DFT results

| Formula | Symmetry | Case | Theory | Remark | Volume [Å³ per atom] |
|---|---|---|---|---|---|
| AlPd7 | No. 139 | - | EAM (force field) | - | 14.9 |
| Fe2SrSe6 | No. 162 | at 1.5 GPa | r²SCAN | doubtful: it relaxed to a cell whose proportions differ from the given one's by over 8% | 23.7 |